We ran binary-encounter-Bethe (BEB) theory on G0W0 levels//ωB97X-D3(BJ) on gaseous FeOF (name: fluorooxoiron) (remark: not checked against measurements; a ground state's spin is unsure) and found that its total electron impact ionisation cross-section at 100 eV is 6.34 Å², its total electron impact ionisation cross-section at 200 eV is 5.82 Å², its total electron impact ionisation cross-section at 500 eV is 3.91 Å² and its total electron impact ionisation cross-section at 1000 eV is 2.52 Å².
When a Ga atom (bonded to 1 O at 1.89 Å, 1 Cl at 2.26 Å and 2 As at 2.45 to 2.53 Å; bonded to the added Cl; 0.6 Å into the In0.5Ga0.5As from the interface) at a Ga dangling bond (backed by two As and one O) with added Cl (charge 0; 0.1 Å into the In0.5Ga0.5As from the interface) in a stack of Al$_{2}$O$_{3}$/cation-terminated In$_{0.5}$Ga$_{0.5}$As(001) is calculated with PBEsol ΔSCF on HSE06 geometries (remark: atoms' shifts narrowly missed their lab check; one small model of the interface; the alloy is an ordered stand-in), the change in the same atom's Ga 2p binding energy on introducing the defect is 0.45 eV, the Ga 2p chemical shift due to initial-state effects, relative to the same atom in the defect-free system is 0.39 eV and the final-state term of ΔE$_{B}$(Ga 2p) relative to the same atom in the defect-free model is 0.06 eV.
When (111) cleavage of BN in F$\bar{4}$3m (separated into stepped faces in a 5.11 Å by 5.11 Å, 60° simulation cell) is calculated with r2SCAN+rVV10 on r2SCAN geometries (remark: not checked against measurements; may depend on the slab's thickness; the slab has begun to turn into another phase), the relaxed work of separation W$_{sep}$ for the lowest-energy structure found with r2SCAN (both surfaces combined) is 9.17 J/m2.
When the nitrogen–silicon complex ($\mathrm{N_{O}}$–$\mathrm{Si_{Zr}}$) in baddeleyite (ZrO$_{2}$) (charge +2, at a 3-fold site of O, C1 symmetry, local vibrational mode: the only one, mainly a stretch of O-N) is calculated with HSE06 at r2SCAN's lattice (remark: its lab check passed, but had no case like this), the vibrational frequency in the harmonic approximation is 1138 cm⁻¹.
When a free-standing (101) film of 6 cation layers cut from tetragonal (P42/nmc) Hf0.5Zr0.5O2 (indexed on a 3.6 × 3.6 × 5.2 Å cell, Hf and Zr in alternate planes, bare, doped with 2 Nd for Hf and 1 O vacancy per 45 Å² cell, dopants in the outermost cation layer) is calculated with r2SCAN+rVV10 (remark: not checked against measurements; the doped film is only metastable), the solution energy of neodymium for host + hexagonal Nd$_{2}$O$_{3}$ → Nd-doped host + monoclinic HfO$_{2}$ is -1.064 eV per Nd and the doping-induced change in the vacuum level difference (dopant-side surface minus opposite surface) is -0.26 eV.
We ran r2SCAN-D4/SMD//B3LYP-D4 on the aqueous cleavage of the Si-F bond of Si(SiH3)3-F (a cluster model of silicon after a halogen's etch) by water (6 further explicit waters, in pure water, associative path) (remark: this method missed its lab check; no saddle was found, so a constrained structure stands in for it) and found that its free energy of the second transition state (Si–F bond breaking) relative to the isolated reactants at 25 °C is 47.4 kJ mol⁻¹.
When lateral Zr diffusion within the coincidence-lattice interface of Cu(111) on N-terminated TiN(111) (domain-matched at 4:3 surface unit cells, 30° twist, TiN carrying strains of -2.4% and -2.4%) is calculated with r2SCAN (remark: this method missed its lab check; an idealized interface; may depend on the cell's width), the barrier to zirconium migration by an interstitial or interstitialcy mechanism along [$\bar{1}$01] is 1.54 eV and the barrier to zirconium migration by an interstitial or interstitialcy mechanism along [1$\bar{2}$1] is 1.54 eV.
When perovskite SrZrO$_{3}$ with 1 Zn substituting for Zr and 1 O vacancy per 8 formula units (lowest-energy config. found, stress = 0, SG P1, pseudocubic a ≤ b ≤ c) is calculated with r2SCAN+rVV10 (remark: this method missed its lab check), the a-axis soft-mode frequency is 126 cm⁻¹, the b-axis soft-mode frequency is 216 cm⁻¹, the soft-mode frequency (E ∥ c) is 229 cm⁻¹, the fraction of the a-axis ionic permittivity due to the soft mode is 0.09, the Δε$_{soft}$/ε$_{ion}$ along b is 0.17 and the c-axis soft-mode contribution normalized to the c-axis ionic dielectric constant is 0.13.
When the reaction Co(acac)3* → Co(CH3C(O)CHC(CH2)O)(acac)2* + H* on Co/Si-terminated CoSi(100) precovered with 1.3 acac per nm² (1.56 nm² cell, acac: acetylacetonate) is calculated with RPBE//rev-vdW-DF2 (remark: the reactant is unbound in this method, so this means little), the forward activation barrier from the adsorbed reactant is 3.37 eV.
When the etch step (*Si)GeCl3 + Cl(g) → *Si• + GeCl4(g) (Cl• breaking the last Ge-Si back bond, from the Ge side) on Si(111), with one H on each top Si atom (1.15 nm² cell) is calculated with r2SCAN+rVV10 (remark: this method missed its lab check on barriers; semilocal DFT tends to lower or remove radicals' barriers), the E$_{a}$ from the adsorbed state is 0.22 eV.
We ran RPBE on rescaled r2SCAN geometries on the Ni_Mo-O_i pair in Mo in Im$\bar{3}$m (108-atom host supercell) (remark: not checked against measurements; the interaction reaches far, so further shells and periodic images may matter) and found that its binding energy (most stable structure identified, positive for attraction and negative for repulsion) is 1.009 eV.
We ran LAK on r2SCAN geometries on an O atom (neighbours Zn at 1.86 Å (which has 4 O), Zn at 1.93 Å (4 O), In at 2.08 Å (4 O); 2.63 Å from the defect) at an O vacancy holding one H (charge -1; as H on metal; the missing O was bonded to 1 In, 1 Ga and 1 Zn; nearest metals Ga at 1.6 Å, Zn at 1.7 Å, In at 2.5 Å, Zn at 3.2 Å and Ga at 3.2 Å) in amorphous phase of In-Ga-Zn-O with 1:2:1 cation stoichiometry (remark: such values missed their lab check; a learned potential made the glass; metals trap two of the electrons, and in HSE06 such forms are almost never as stable as charge +1) and found that its ¹⁷O QCC (C_Q) is 4.19 MHz and its asymmetry parameter of the nuclear quadrupole interaction is 0.24.
We ran harmonic transition-state theory on rev-vdW-DF2 on the reaction Ir(EtCp)(chd)* + O* → Ir(cyclo[CH2CHCHCHCHCH])(EtCp)* + OH* on Ir(211) precovered with 7.7 O per nm² (1.82 nm² cell, chd: 1,3-cyclohexadiene) (remark: this method missed its lab check on clean surfaces' barriers; an adsorbate's ring lies on the surface, and has nearly left its metal; may be too fast, as any rise to the separated fragments isn't counted) and found that its log10 of the forward rate constant in site⁻¹ s⁻¹ at 200 °C and unit coverages is 0.3, its log10 of the forward rate constant in site⁻¹ s⁻¹ at 300 °C and unit coverages is 2.5 and its log10 of the forward rate constant in site⁻¹ s⁻¹ at 400 °C and unit coverages is 4.1.
We ran HSE06 on r2SCAN geometries on a Zn atom (bonded to 5 O at 1.97 to 2.16 Å) in amorphous phase of In-Ga-Zn-O with 3:2:1 cation stoichiometry (defect-free, melt-quenched sample 4) (remark: such values missed their lab check; a learned potential made the glass) and found that its C_Q(⁶⁷Zn) is 8.6 MHz.
We ran r2SCAN on an O atom (bonded to 3 In and 1 Ga; 2.77 Å from the defect) at an O vacancy holding one H (charge +1; as H on metal; the missing O was bonded to 2 Ga; nearest metals Ga at 1.8 Å, Ga at 2.0 Å, Ga at 2.7 Å, In at 3.3 Å and In at 3.6 Å) in amorphous In-Ga oxide (In:Ga = 1:2) (remark: such values missed their lab check; a learned potential made the glass) and found that its ¹⁷O QCC (C_Q) is 3.42 MHz and its asymmetry parameter of the nuclear quadrupole interaction is 0.37.
We ran HSE06 on r2SCAN+rVV10 geometries on layered hexagonal (held flat) GaN with Mg on 8.33% of the cation sites and Si on 8.33% of the cation sites (clamped to the wurtzite phase's (0001) plane at -2% biaxial strain, one quasi-random Ga40Mg4Si4N48 cell) (remark: not checked against measurements) and found that its relative energy with respect to the wurtzite film is 646.3 meV per formula unit.